{"formula": "reaction NH₃* + F* → NH₂* + HF* on the Mo(111) surface", "xc": "harmonic transition-state theory on r2SCAN+rVV10//rev-vdW-DF2", "remark": "the same calculation in rev-vdW-DF2 missed its lab check on barriers; a lower minimum lies just before the saddle", "200 °C forward rate constant per site at unit coverages, log10(k/s⁻¹)": 3.3, "300 °C forward rate constant per site at unit coverages, log10(k/s⁻¹)": 4.8, "400 °C forward rate constant per site at unit coverages, log10(k/s⁻¹)": 5.8}
{"formula": "a-Si₃N₄ surface bearing 4.3 NH₂ groups and 4.3 NH groups per nm²", "case": "reaction Ru(PhEt)(Et-chd) → Ru(PhEt)* + Et-chd (Ru(PhEt)(Et-chd) = (1-ethyl-1,4-cyclohexadiene)(ethylbenzene)ruthenium) at a full inhibitor layer of acetylacetone (enol) (bound by Hacac + NH2* → C5H7O2* + NH3; 3.4 per nm²), less one molecule per cell,, 1.16 nm² periodic slab model", "xc": "rev-vdW-DF2//r2SCAN+rVV10", "remark": "not checked against measurements; from a constrained structure, not a true saddle; its edge-sharing tetrahedra may be unusually reactive; one patch of a glass that a learned potential made; the slab has a lower form", "transition-state level, with the zero of energy at the separated reactants [eV]": 0.36, "energy barrier with respect to the adsorbed state [eV]": 1.08, "change in transition-state energy on inhibition, inhibited minus uninhibited, most favourable site on each surface [eV]": -1.14}
{"formula": "Hf(MeCp)2Me(OMe) adsorbed on hydroxylated monoclinic ZrO2(-111), with 4.5 bridging OH per nm²", "case": "coverage 0.75 per nm², intact", "xc": "RPBE-D3//r2SCAN+rVV10", "remark": "not checked against measurements", "adsorption energy (negative if bound) [eV]": -1.38}
{"formula": "an isolated pair of neutral Li and Ne atoms", "case": "lowest electronic state found, positive if the Ne end is positive", "xc": "scalar-relativistic r2SCAN", "net electric dipole at a pair distance of 0.6 Å [D]": 1.45, "net electric dipole at a pair distance of 0.7 Å [D]": 2.18, "net electric dipole at a pair distance of 0.8 Å [D]": 2.35, "net electric dipole at a pair distance of 0.9 Å [D]": 2.45, "net electric dipole at a pair distance of 1 Å [D]": 2.54, "net electric dipole at a pair distance of 1.1 Å [D]": 2.61}